SrCaSn2O6 (Fm-3m) was studied in MACE-MPA-0 (machine-learned potential) (remark: without LO-TO splitting), where its highest Γ-point phonon frequency equals 799 cm-1. tetragonal rutile stannic oxide was studied in optB88-vdW, where its wavenumber of the lowest-lying optical phonon at the Brillouin zone centre (negative if imaginary) equals -46.08 cm-1. A 2D slab of titanium(IV) sulfide (TiS₂) (using the VS₂ cell parameters) was studied in GGA-PBEsol, where its mean distance to the closest neighbouring atom equals 2.365 Å, its thickness between the outermost atoms equals 3.056 Å and its average distance from the Ti site to its 6 nearest neighbors equals 2.365 Å. Within r²SCAN, C15 ZrZn₂ (under 4 GPa pressure) is found to have a unit-cell edge length a of 7.265 Å, a ρ of 7.689 g cm⁻³, a mean distance to the closest neighbouring atom of 2.717 Å, a shortest Zn nearest-neighbour distance of 2.569 Å, a first-shell Zn bond distance (max.) of 2.569 Å and a volume strain εV of -3.207 %. Experimentally, ZrZn2 (C15 Cu2Mg type, Fd-3m) at ambient pressure has a = 7.396 Å. Experimentally, ZrZn2 (cubic, Fd-3m) at ambient pressure has a density of 7.16 g/cm³.